Computed values

CaPt$_{4}$Zn$_{4}$ in P4$_{2}$/nmc, tetragonal by DFT (r2SCAN) -> modulus of the zinc nuclear quadrupole coupling e²Qq/h 24.9 MHz, max. NQR freq. (Zn) 6.94 MHz